[DFT (r2SCAN)] Bi2Si2O7 in C2/m, +0.5% biaxial strain in the (001) plane: CBM effective mass = 0.73 mₑ
[MS2] tetragonal W5Rh in No. 123: density of states N(E) averaged over approximately EF ± 0.2 eV = 1.042 states/eV per atom
[LDA (VWN)] Heusler TiNi2Al: density of states N(E) averaged over approximately EF ± 0.2 eV = 0.854 states/eV per atom, mean Fermi speed = 3.080 10⁵ m/s
[MS0] In3Al3P4As2 in P3m1, +1% biaxial strain in the (0001) plane: CBM effective mass = 0.12 mₑ
[r2SCAN+rVV10] Cd4HgSeTe4 in I4mm: heat of formation = -0.36 eV/atom
[optPBE-vdW] monoclinic In5GaSe6 in No. 8 (remark: doubtful: it includes the strain energy of another functional's geometry): heat of formation = -0.50 eV/atom
[mTASK] rhombohedral V3PO7 in No. 160, up-up-down spin configuration: calculated band gap Eg = 1.25 eV
[HSEsol+SOC] Zr3PdNiCuAl3 in P-6, +1.5% biaxial strain in the (11-20) plane, other dimensions held: density of states N(E) averaged over approximately EF ± 0.2 eV = 0.435 states/eV per atom